Computed values

| formula | symmetry | system | functional | remark | Voronoi atomic spin population ρ [electrons] |
|---|---|---|---|---|---|
| monoclinic hafnium(IV) oxide | P21/c | Li(i)–Si(Hf) center, charge 0, spin 1/2, about C1 symmetry, nucleus: Si with 3 O at 1.64 to 1.67 Å and 1 Li at 2.36 Å, part of the defect and with the most spin | PBEsol on HSE06 geometries | this charge is never the stable one | 0.495 |